First-principles data

- amorphous HfO2 with 6.7×10¹⁴ OH/cm², reaction O-[C4H12NSi]* + HfCp(NMe2)3 → O-Hf(C5H5)(NMe2)2* + [C4H12NSi]NMe2 (HfCp(NMe2)3 = (cyclopentadienyl)tris(dimethylamido)hafnium) at a full inhibitor layer of bis(dimethylamino)dimethylsilane (bound by SiMe2(NMe2)2 + H* → SiC4H12N* + C2H7N; 1.7 per nm²), less one molecule per cell,, surface cell area 1.19 nm², p = 10 Pa: transition-state theory on optB88-vdW//r2SCAN+rVV10 (remark: not checked against measurements; from a constrained structure, not a true saddle; one patch of a glass that a learned potential made; with estimated vibrations) log10 of the rate constant of the reaction from the adsorbed state in s⁻¹ (250 °C) -12.6
- O-MoOCl3*-bearing amorphous SiO2 surface with 4.1 OH per nm², made by O-H* + MoOCl4 → O-MoOCl3* + HCl, reaction MoOCl3* + H2 → MoHCl3(OH)*, surface cell area 1.45 nm², p = 10 Pa: transition-state theory on HSE06-D3(BJ)//r2SCAN+rVV10 (remark: not checked against measurements; one patch of a glass that a learned potential made; the slab has a lower form; with estimated vibrations) log10 of the rate constant of the reaction from the adsorbed state in s⁻¹ (250 °C) -12.0
- clean ruthenium (0001) surface, reaction [C6H13S]* + HfCp(NMe2)3 → NMe2* + [C6H13S]Hf(C5H5)(NMe2)2 (HfCp(NMe2)3 = (cyclopentadienyl)tris(dimethylamido)hafnium) at a full inhibitor layer of hexanethiol (bound by HexSH → C6H13S* + ½ H2; 5.7 per nm²), less one molecule per cell,, surface cell area 1.57 nm², p = 10 Pa: transition-state theory on optB88-vdW//r2SCAN+rVV10 (remark: not checked against measurements; from a constrained structure, not a true saddle; with estimated vibrations) log10 of the rate constant of the reaction from the adsorbed state in s⁻¹ (250 °C) -50.9
- β-Si3N4(0001) with 6.0 OH and 6.0 NH per nm², reaction N-H* + Hf(NMe2)4 → N-Hf(NMe2)3* + HNMe2 (Hf(NMe2)4 = tetrakis(dimethylamido)hafnium) at a full inhibitor layer of (dimethylamino)trimethylsilane (bound by SiMe3(NMe2) + H* → SiC3H9* + C2H7N; 2.0 per nm²), less one molecule per cell,, 1.50 nm² cell, gas at 10 Pa: transition-state theory on optB88-vdW//r2SCAN+rVV10 (remark: not checked against measurements; an unconfirmed saddle; other bonds change too; the slab has a lower form; with estimated vibrations) log10 of the rate constant of the reaction from the adsorbed state in s⁻¹ (250 °C) -0.4